Calculated properties

## ZrSSe (Pm), Nb substituting for Zr (next to 4 S and 2 Se), 1 in 8
HSE06+D3(BJ) results
remark: doubtful
substitution energy: 2.46 eV

## Sc2IrAg (P4/mmm), indium-for-iridium substitution (In_Ir), 1 in every 8 substituted
DFT (LDA) results
remark: doubtful: it includes the strain energy of another functional's geometry
substitution energy: 0.96 eV

## tetragonal perovskite KNbO3, hafnium-for-niobium substitution (Hf_Nb), 1 in every 6 substituted
DFT-r2SCAN results
remark: doubtful: it includes the strain energy of another functional's geometry
substitution energy: 0.02 eV

## Ta2W2SSe7 (P3m1), bismuth-for-selenium substitution (Bi_Se) (site 3 of 7), 1 in every 21 substituted
optB88-vdW results
remark: doubtful: it includes the strain energy of another functional's geometry
substitution energy: 2.55 eV

## Co2AlSi2 (P-3m1), zirconium-for-aluminum substitution (Zr_Al), 1 in every 9 substituted
DFT-r2SCAN results
substitution energy: 1.07 eV

## Nb5Bi (C2/m), Sb substituting for Bi, 1 in 4
DFT-r2SCAN results
substitution energy: -1.11 eV

## CaPdIn (P31m), platinum-for-palladium substitution (Pt_Pd) (next to 3 Ca and 6 In), 1 in every 9 substituted
r²SCAN+SOC results
remark: doubtful: it includes the strain energy of another functional's geometry
substitution energy: -0.41 eV

## Ti4Pt3NiGe4 (R3m), Co substituting for Ni, 1 in 4
r²SCAN+rVV10 results
substitution energy: 0.59 eV